With HSE06, we obtain for a substitutional Al impurity at the Mg site (Al$_{Mg}$) in orthorhombic MgSr$_2$As$_2$ (Cmc2$_1$) an E(+/0) - E$_{VBM}$ of 1.82 eV and an E$_{CBM}$ - E(+/0) of 0.03 eV.

With r2SCAN, we obtain for a neutral La vacancy in LaCoGe2 (Cmcm) (La-rich) an E$_f$ of 4.9 eV.